Computed values

At the WC level, fluorite-type PtGa₂ shows a density of states within about 0.2 eV of the Fermi level of 0.386 states/eV per atom and a mean Fermi velocity of 10.43 10⁵ m/s.

According to r2SCAN+D3(BJ), cubic In₂Cu (Fm-3m, #225) has a density of states within about 0.2 eV of the Fermi level of 0.318 states/eV per atom and a mean Fermi velocity of 13.19 10⁵ m/s.

According to PBE, hexagonal LaRh₃Ga₂ (P6/mmm, #191) ((0001) biaxial strain, ε = +1%) (remark: doubtful: the k-mesh, or the interpolation on it, may be too coarse) has a density of states within about 0.2 eV of the Fermi level of 0.555 states/eV per atom.

At the PW91 level, orthorhombic Pd₃Cu (Cmmm, #65) ((001) biaxial strain, ε = -0.8%) shows a density of states within about 0.2 eV of the Fermi level of 1.070 states/eV per atom and a mean Fermi velocity of 3.395 10⁵ m/s.

At the PBEsol level, AgWO3 (Pm-3m) shows a density of states within about 0.2 eV of the Fermi level of 0.224 states/eV per atom.

At the r2SCAN level, trigonal SnSi₅ (P3m1, #156) (cell parameters taken from GeSi₅) shows a density of states within about 0.2 eV of the Fermi level of 0.059 states/eV per atom, a shear modulus (Hill average) of 55.63 GPa, a Young's modulus (Hill average) of 144.0 GPa, an elastic constant C11 of 193.9 GPa, an elastic constant C12 of 82.12 GPa and an elastic constant C13 of 68.42 GPa.

At the PBE level, rhombohedral InAl (R-3m, #166) shows a density of states within about 0.2 eV of the Fermi level of 0.454 states/eV per atom and a mean Fermi velocity of 13.38 10⁵ m/s.

At the PBE+D3(BJ) level, beta-TiCl₃ (cell parameters taken from ZrCl₃) (remark: doubtful) shows a density of states within about 0.2 eV of the Fermi level of 0.824 states/eV per atom and a spin polarisation near the Fermi level of 76.33 %.

According to LDA, monoclinic NiSbTe₄ (P2/m, #10) ((010) biaxial strain, ε = +0.8%) has a density of states within about 0.2 eV of the Fermi level of 0.590 states/eV per atom, an energy relative to the unstrained cell of 1.033 meV/atom and a mean in-plane stress, positive in tension of 0.772 GPa.

At the LDA level, BaEuTi2O6 (I-42m) (remark: doubtful) shows a density of states within about 0.2 eV of the Fermi level of 0.567 states/eV per atom and a spin polarisation near the Fermi level of 67.99 %.

According to r2SCAN, tetragonal Ba₂BiNbO₆ (P4/mmm, #123) has a density of states within about 0.2 eV of the Fermi level of 0.126 states/eV per atom.

According to optB86b-vdW, tetragonal Ge₂SiC (P-4m2, #115) ((100) biaxial strain, ε = +2%) has a density of states within about 0.2 eV of the Fermi level of 0.087 states/eV per atom, an energy relative to the unstrained cell of 9.155 meV/atom and a mean in-plane stress, positive in tension of 4.341 GPa.

According to PBEsol, tetragonal YBaCuFeO₅ (P4mm, #99) ((001) biaxial strain, ε = -1.2%) has a density of states within about 0.2 eV of the Fermi level of 0.256 states/eV per atom, a spin polarisation near the Fermi level of -23.18 %, a largest spin moment on one atom of 3.440 μB, an energy relative to the unstrained cell of 4.250 meV/atom and a mean in-plane stress, positive in tension of -4.340 GPa.

According to r2SCAN, orthorhombic Hf₂ZrRuN₄ (Pmmm, #47) ((001) biaxial strain, ε = -1.6%) has a density of states within about 0.2 eV of the Fermi level of 0.341 states/eV per atom, an energy relative to the unstrained cell of 10.09 meV/atom and a mean in-plane stress, positive in tension of -8.845 GPa.

According to PBEsol, hexagonal CdGa₂SnO₆ (P-6m2, #187) has a density of states within about 0.2 eV of the Fermi level of 0.107 states/eV per atom.

At the PBE level, PdSi (Pm-3m) (at 1.5 GPa) shows a density of states within about 0.2 eV of the Fermi level of 0.335 states/eV per atom and a mean Fermi velocity of 9.381 10⁵ m/s.

According to PBEsol, orthorhombic RuCo₂Cu (Imm2, #44) (-4.5% strain applied along the [010] axis) has a density of states within about 0.2 eV of the Fermi level of 1.270 states/eV per atom, a mean Fermi velocity of 2.131 10⁵ m/s, a spin polarisation near the Fermi level of -2.73 %, a largest spin moment on one atom of 1.141 μB and a uniaxial stress, positive in tension of -15.54 GPa.

According to PBEsol, TiTaRu2 (Fm-3m) (on the lattice of TiTaMo2) (remark: doubtful) has a density of states within about 0.2 eV of the Fermi level of 0.988 states/eV per atom.

According to PBEsol, TaFe3 (Fm-3m) has a density of states within about 0.2 eV of the Fermi level of 0.470 states/eV per atom, a mean Fermi velocity of 3.276 10⁵ m/s, a spin polarisation near the Fermi level of 3.25 % and a largest spin moment on one atom of 2.533 μB.

According to PBEsol, tetragonal InGaTe₂ (P4/mmm, #123) has a density of states within about 0.2 eV of the Fermi level of 0.442 states/eV per atom and a mean Fermi velocity of 7.902 10⁵ m/s.

At the PBE+rVV10L level, VTaSe4 (P-6m2) (-0.8% biaxial strain in the (0001) plane) shows a density of states within about 0.2 eV of the Fermi level of 0.638 states/eV per atom, a spin polarisation near the Fermi level of -21.68 % and a largest spin moment on one atom of 0.833 μB.

At the PBEsol level, rhombohedral Li₂ScNbRh₄ (R-3m, #166) shows a density of states within about 0.2 eV of the Fermi level of 0.496 states/eV per atom.

At the rSCAN level, Mn3Co3Sn2 (P-4m2) (-0.8% biaxial strain in the (001) plane) shows a density of states within about 0.2 eV of the Fermi level of 0.534 states/eV per atom, a spin polarisation near the Fermi level of -17.13 % and a largest spin moment on one atom of 3.443 μB.

At the rev-vdW-DF2 level, trigonal HfMoSeTe₃ (P3m1, #156) ((0001) biaxial strain, ε = -1%) shows a density of states within about 0.2 eV of the Fermi level of 0.354 states/eV per atom, an energy relative to the unstrained cell of 1.511 meV/atom and a mean in-plane stress, positive in tension of -0.931 GPa.